Calculated properties

wurtzite-derived Zn$_{2}$PN$_{3}$; Boltzmann equation in r2SCAN; share of the lattice thermal conductivity that is tunnelling between modes at 300 K by the Boltzmann equation in r2SCAN: 0.64 %; ratio of the best direction's lattice thermal conductivity to the worst's at 300 K by the Boltzmann equation in r2SCAN: 1.25; lattice thermal conductivity in its worst direction at 300 K by the Boltzmann equation in r2SCAN: 27.01 W/(m K); mean width of the phonons, as a share of their frequency, at 300 K by the Boltzmann equation in r2SCAN: 1.06 %; mean lattice thermal conductivity in r2SCAN at 300 K: 30.2 W/(m K)